Formula  Space group  Method  Remark  ΔHf [eV/atom]
Pt2S3Te  P-1  HSE06+D3(BJ)  doubtful: it includes the strain energy of another functional's geometry  -0.5
CaPb2Te3  C2/m  PET-MAD-S 1.6 (machine-learned potential)  -  -1.0
NaClF6  R-3  HSE  -  -1.0
LaNiNb2O7I  P4/mmm  GGA-PBEsol  -  -2.5
In7GaSe4S4  P3m1  r2SCAN+D3(BJ)  -  -0.7
Pt3Ag5  P4/mmm  LDA  -  0.0
HoSH  P-6m2  GGA-PBEsol  -  -1.5
Ta2Pt  I4/mcm  PET-OMat-S (machine-learned potential)  -  -0.4
Ti4ZrC4  I4/m  PET-MAD-S 1.6 (machine-learned potential)  -  -1.0
ScCuS2  R-3m  RPA@r2SCAN  -  -1.5
Heusler CrNi2Al  -  r²SCAN  -  -0.3
Mg2BiPO6  Cmcm  MACE-MPA-0 (machine-learned potential)  -  -2.5
BaSrAu3Al4As  Pmm2  r²SCAN  -  -0.7
LaZnPb  P63mc  GGA-PBEsol  -  -0.4
SrGeTe2  P4/mmm  RPA@r2SCAN  -  -0.9
CeRu2P2  I4/mmm  PET-OMat-S (machine-learned potential)  -  -1.0
MgCdHgTe3  C2221  SG4  -  -0.4
TiVCN  R3m  SevenNet-0 (machine-learned potential)  -  -1.1
Ba2IrN6  Fm-3m  HSE  -  1.7
Li2HgSiS3Se  Cm  HSE  -  -0.9
MgSnZn2O4  Imm2  rev-vdW-DF2  -  -1.5
Sc2FeAlC  P4/mmm  r²SCAN  -  -0.4
NaMgAsI6  P312  GGA-PBEsol  -  -0.9
Sr2AgAl  P21/m  LDA  doubtful: it includes the strain energy of another functional's geometry  -0.2
BaAu2HfS4  I222  GGA-PBEsol  -  -1.1
CdGe3Se2Te2  R3m  mBEEF  doubtful: it includes the strain energy of another functional's geometry  -0.1
Hf4S6SeTe  P3m1  MACE-MPA-0 (machine-learned potential)  doubtful: it includes the strain energy of another functional's geometry  -1.4
Sr2Au2AsSb  P-6m2  GGA-PBEsol  -  -0.9
Mn3Pb  Pm-3m  PET-OMat-S (machine-learned potential)  not the ground state  0.4
SnGe4Si  P3m1  r²SCAN  -  0.1
Mo2CdC  R3m  GGA-PBEsol  -  0.0
AgAlSe2  Ama2  r²SCAN  -  -0.6